DFT results

According to GLLB-SC, ordered In0.5Ga1.5O3 (Cm) (-3% uniaxial strain along [100], other dimensions held) has a hole effective mass (harmonic mean over directions) of 3.550 m₀. According to DFT (PBEsol), Al2B3N5 (R3m) (+3% uniaxial strain along [0001], other dimensions held) has a hole effective mass (harmonic mean over directions) of 0.951 m₀, a strain energy of 15.14 meV per atom and a tension-positive uniaxial stress of 20.84 GPa. According to DFT (r2SCAN), GaAlIn2S6 (R3) has a hole effective mass (harmonic mean over directions) of 0.682 m₀. According to BLYP, AgSrSF (P4/nmm) has a hole effective mass (harmonic mean over directions) of 0.827 m₀.